Computed values

Calculations on O in place of one Ti atom in the top plane of the Si/Ti-terminated C54-TiSi2(131) surface (lattice parameters a < b < c, O moves off the lattice site on relaxation) with RPBE on rescaled rev-vdW-DF2 geometries (remark: the same calculation in rev-vdW-DF2 missed its lab check on pure metals; metastable, as the impurity lies lower away from the site) yield a substitution energy of O for Ti (O referenced to gas-phase H2O minus H2, Ti to solid Ti) of 0.97 eV and a segregation energy E_seg with respect to the same type of site at a depth of 4.6 Å (negative if this site is favoured) of -2.74 eV.
Calculations on W substituting for one Mo atom at a depth of 1.1 Å in Si-terminated tetragonal MoSi2(112) with r2SCAN+rVV10 on rescaled rev-vdW-DF2 geometries (remark: the same calculation in rev-vdW-DF2 missed its lab check on pure metals) yield an E_sub (W replacing Mo, solid W and Mo as references) of 0.51 eV and a segregation energy E_seg with respect to the same type of site at a depth of 5.0 Å (negative if this site is favoured) of 0.02 eV.